Pb₂Al₂O₅ (space group Ima2) | DFT (r2SCAN) | density 7.97 g/cm³ | energy above competing phases 155 meV/atom | cohesive energy 5.24 eV/atom; vs experiment: Pb2Al2O5 (cubic): density = 6650 kg/m³
LaLu₇Ir₈ (space group P4/mmm) | DFT (r2SCAN) | density 15.81 g/cm³ | energy above competing phases 33 meV/atom | cohesive energy 6.66 eV/atom | states at Fermi level 0.28 per eV per atom
MgPdF6 (space group R-3) | DFT (r2SCAN) | density 4.24 g/cm³ | energy above competing phases -69 meV/atom | cohesive energy 3.74 eV/atom; vs experiment: density = 4.21 g/cm³ (LiSbF6 type, X-ray)
GaAlS₃ (space group P3̄m1) | DFT (r2SCAN) | density 3.09 g/cm³ | energy above competing phases 28 meV/atom | cohesive energy 4.07 eV/atom
Ca₂MgSb₂ (space group Pnma) | r2SCAN+rVV10 | density 3.93 g/cm³ | energy above competing phases -13 meV/atom | cohesive energy 3.43 eV/atom
ThRhP (space group P6₃/mmc) | DFT (r2SCAN) | density 10.29 g/cm³ | energy above competing phases -38 meV/atom | cohesive energy 6.37 eV/atom | states at Fermi level 0.26 per eV per atom
ZrBeBi (space group Cmcm) | DFT (r2SCAN) | density 7.80 g/cm³ | energy above competing phases 39 meV/atom | cohesive energy 4.26 eV/atom | states at Fermi level 0.36 per eV per atom
SrRuP (space group P4/nmm) | r2SCAN+rVV10 | density 5.06 g/cm³ | energy above competing phases 25 meV/atom | cohesive energy 5.00 eV/atom | states at Fermi level 0.57 per eV per atom